Formula; Space group; System; lab value; Functional; Remark; Result
CuAuIn; Imma; -; -; PBEsol; -; "density 11.10 g/cm³; mean distance to the nearest neighbour 2.650 Å; lattice constant a 5.556 Å; lattice constant b 6.766 Å; lattice constant c 5.977 Å; mean distance from the Cu site to its 10 nearest neighbours 2.676 Å"
Ag2HgSe4; I41/a; -; -; r2SCAN; -; "density 7.340 g/cm³; mean distance to the nearest neighbour 2.540 Å; lattice constant a 6.495 Å; lattice constant c 15.71 Å; mean distance from the Hg site to its 8 nearest neighbours 3.248 Å"
NaLuBi2O6; R3; -; -; r2SCAN; -; "density 8.064 g/cm³; mean distance to the nearest neighbour 2.177 Å; lattice constant a 5.719 Å; lattice constant c 15.53 Å; mean distance from the Lu site to its 6 nearest neighbours 2.230 Å"
Pt3Cu5; R-3m; -; -; r2SCAN; doubtful: two programs disagree under PBEsol; density 14.23 g/cm³
Li2Bi2O2SSe; P4mm; -; -; r2SCAN+rVV10; -; "density 7.075 g/cm³; mean distance to the nearest neighbour 2.379 Å; lattice constant a 3.925 Å; lattice constant c 8.757 Å; mean distance from the Li site to its 8 nearest neighbours 2.623 Å"
Li2O; Fm-3m; -1% uniaxial strain along [001]; unstrained Li2O (Fm-3m): density = 2.013 g/cm³ (given as specific gravity); PBEsol; -; "density 2.075 g/cm³; mean distance to the nearest neighbour 1.980 Å; shortest distance from Li to its first shell of neighbours 1.980 Å; longest distance from Li to its first shell of neighbours 1.980 Å; mean transverse strain 0.099 %"
K3MoO3F3; R3; -; -; r2SCAN; -; "density 3.103 g/cm³; mean distance to the nearest neighbour 2.124 Å; lattice constant a 6.230 Å; lattice constant c 15.20 Å; mean distance from the K site to its 6 nearest neighbours 2.703 Å"
Mg2TeSe; P4/mmm; -; -; r2SCAN; -; "density 4.516 g/cm³; mean distance to the nearest neighbour 2.856 Å; mean distance from Se to its 6 nearest neighbours 2.863 Å; mean distance from Te to its 6 nearest neighbours 2.863 Å"
Sc3Pd2Au; P4/mmm; -; -; r2SCAN; -; "density 8.202 g/cm³; mean distance to the nearest neighbour 2.870 Å; lattice constant a 3.316 Å; lattice constant c 10.03 Å; mean distance from the Au site to its 8 nearest neighbours 2.914 Å"
CdAl2O4; Pnma; -; -; r2SCAN; -; "density 5.816 g/cm³; mean distance to the nearest neighbour 1.971 Å; lattice constant a 8.910 Å; lattice constant b 2.852 Å; lattice constant c 10.35 Å; mean distance from the Cd site to its 8 nearest neighbours 2.395 Å"
Si3CO8; P1; -; -; PBEsol; -; "density 2.206 g/cm³; mean distance to the nearest neighbour 1.524 Å; lattice constant a 4.650 Å; lattice constant b 6.593 Å; lattice constant c 6.599 Å; mean distance from Si to its 4 nearest neighbours 1.631 Å"
CdAg6Al; P4/mmm; -; -; r2SCAN; -; "density 9.430 g/cm³; mean distance to the nearest neighbour 2.860 Å; lattice constant a 5.905 Å; lattice constant c 3.973 Å; mean distance from the Cd site to its 12 nearest neighbours 2.934 Å"